Calculated properties

formula & symmetry & functional & theoretical bandgap [eV] \\
\hline
zirconium(IV) fluoride & Fdd2, #43 & HSE06 & 8.35 \\